First-principles data

| compound | case | method | Al-Cl internuclear distance for the bond formed in going from reactants to products [Å] | Mayer bond order (MBO) of the Al–Cl bond created during the reaction |
|---|---|---|---|---|
| reactant complex of the gas-phase ligand exchange Ni(tmeda)Cl2 + AlI3 → Ni(tmeda)ClI + AlClI2 | triplet; tmeda: tetramethylethylenediamine | ωB97X-D3(BJ) | 2.26 | 0.74 |
| reactant complex (RC) for the ligand-exchange reaction TaH2Cl3 + AlH3 → TaH3Cl2 + AlH2Cl in the gas phase | 2S+1 = 1 | ωB97X-D3(BJ) | 3.50 | 0.00 |